Ca4BiTe2Br (I4/mmm) was studied in PET-OMat-S (machine-learned potential), where its B0 equals 32 GPa.
TaCu5Al4 (P4/mmm) was studied in PET-OMat-S (machine-learned potential), where its B0 equals 134 GPa.